With r²SCAN with HSE06's shift, we obtain for amorphous Si76Ca24 oxynitride with 52% N (remark: a learned potential made the glass) a computed Tauc-plot optical bandgap of 5.05 eV and a n at 633 nm of 1.828.

Calculations on a-Zn0.38Sn0.36Al0.26O1.49 with r²SCAN+rVV10 (remark: a learned potential made the glass) yield a mass density (ρ) of 5.453 g/cm³, a Young's modulus E of 119 GPa, a mean number of nearest neighbours around a cation of 4.89, an average bond length d_avg of 1.975 angstrom and a formation energy E_f of -2.07 eV per atom.

With r²SCAN+rVV10, we obtain for a-Hf0.7Ta0.3O2.15 (remark: a learned potential made the glass) a mass density (ρ) of 8.831 g/cm³, a Young's modulus E of 133 GPa, a mean number of nearest neighbours around a cation of 6.21, an average bond length d_avg of 2.067 angstrom and a formation energy E_f of -3.48 eV per atom.

Calculations on a-Bi0.5Pb0.36Zr0.14O1.39 with r²SCAN+rVV10 (remark: a learned potential made the glass) yield a mass density (ρ) of 7.719 g/cm³, a Young's modulus E of 35.4 GPa, a mean number of nearest neighbours around a cation of 4.77, an average bond length d_avg of 2.265 angstrom and a formation energy E_f of -1.64 eV per atom.

With r²SCAN+rVV10, we obtain for amorphous Hf54Zr46 oxynitride with 50% N (remark: a learned potential made the glass) a mass density (ρ) of 8.063 g/cm³, a Young's modulus E of 163 GPa, a mean number of nearest neighbours around a cation of 6.03, an average bond length d_avg of 2.157 angstrom and a formation energy E_f of -2.66 eV per atom.

With r²SCAN, we obtain for Fe0.5Co0.36B0.14 amorphous alloy (remark: a learned potential made the glass) a mass density (ρ) of 7.869 g/cm³, an average coordination number of 12.5, an average bond length d_avg of 2.488 angstrom and a formation energy E_f of 0.0346 eV per atom.

With r²SCAN, we obtain for a-SiSrOxNy (Si:Sr = 51:49, O:N = 66:34) (remark: a learned potential made the glass) an energy of formation of -2.445 eV per atom.

Calculations on a-Al0.38Si0.33La0.29O1.665 with a learned potential yield a mass density (ρ) of 3.845 g/cm³, an atomic number density of 71.41 atoms/nm³ and a mean cation co-ordination number of 5.012.

Calculations on amorphous Ti56La19Ga15Bi10 oxide with r²SCAN (remark: a learned potential made the glass) yield a static dielectric constant of 27.3.

Calculations on a-Si0.39As0.15Se0.46 with r²SCAN+rVV10 (remark: a learned potential made the glass) yield a mass density (ρ) of 3.500 g/cm³, a Young's modulus E of 27.6 GPa, an average coordination number of 2.93, an average bond length d_avg of 2.338 angstrom and a formation energy E_f of -0.223 eV per atom.

Calculations on amorphous Si61La23Al16 oxynitride with 30% N with HSE (remark: a learned potential made the glass) yield a computed band gap including tail states of 4.31 eV.

With r²SCAN, we obtain for amorphous Al38Zn34Sn28 oxide (remark: a learned potential made the glass) a static dielectric constant of 11.9.

Calculations on a-Si0.53Y0.25Ti0.22O1.875 with r²SCAN+rVV10 (remark: a learned potential made the glass) yield a mass density (ρ) of 3.422 g/cm³, a Young's modulus E of 85.0 GPa, a mean number of nearest neighbours around a cation of 4.94, an average bond length d_avg of 1.927 angstrom and a formation energy E_f of -3.24 eV per atom.

Calculations on amorphous Zr88Al6Y6 oxide with r²SCAN+rVV10 (remark: a learned potential made the glass) yield a mass density (ρ) of 5.551 g/cm³, a Young's modulus E of 141 GPa, a mean number of nearest neighbours around a cation of 6.65, an average bond length d_avg of 2.141 angstrom and a formation energy E_f of -3.66 eV per atom.

Calculations on amorphous 57.9SnO$_{2}$–32.8GeO$_{2}$–9.3In$_{2}$O$_{3}$ (mol%) with r²SCAN with HSE06's shift (remark: a learned potential made the glass) yield a computed Tauc-plot optical bandgap of 2.52 eV and a n at 633 nm of 2.007.

Calculations on amorphous Zr17Te83 oxide with r²SCAN (remark: a learned potential made the glass) yield a static dielectric constant of 22.8.